| formula | theory | remark | E_f (vs. CH4(g), H2(g)) [eV] |
|---|---|---|---|
| CCHC on Ir(100) | rev-vdW-DF2 | this method missed its lab check | 3.81 |